DFT results

C10H10Br2N2Pd [C2/m], -3% biaxial strain in the (100) plane by DFT-HSE06 → calculated band gap 3.49 eV
Ti<sub>3</sub>Re<sub>4</sub>Si [No. 47] by DFT-HSE06 → calculated band gap 0.00 eV
Zr<sub>4</sub>RhCo<sub>3</sub> [No. 123] by TASK → calculated band gap 0.00 eV
W<sub>2</sub>Ti<sub>2</sub>S<sub>5</sub>Se<sub>3</sub> [No. 156] by rev-vdW-DF2 → calculated band gap 0.00 eV